When F-43m CdSe(110) on F-43m TiNiSn(110) is calculated with r²SCAN+rVV10 with HSE06 band edges, the valence band offset of CdSe with respect to TiNiSn is -1.28 eV and the conduction band offset of CdSe with respect to TiNiSn is -0.49 eV.